| Crystal | Case | Functional | Result |
|---|---|---|---|
| polar orthorhombic (Pca21) ZrO$_{2}$ with Ce on 6.25% of the cation sites | (111) film at -2% biaxial strain, one quasi-random Zr30Ce2O64 cell | r2SCAN+rVV10 | average dynamical charge of Ce, Born (transverse) 5.57 e; average dynamical charge of Zr, Born (transverse) 5.41 e; average dynamical charge of O, Born (transverse) -2.71 e |
| polar orthorhombic (Pca21) HfO$_{2}$ with Ce on 6.25% of the cation sites | (111) film at +3% biaxial strain, one quasi-random Hf30Ce2O64 cell | r2SCAN+rVV10 | average dynamical charge of Ce, Born (transverse) 5.39 e; average dynamical charge of Hf, Born (transverse) 5.23 e; average dynamical charge of O, Born (transverse) -2.62 e |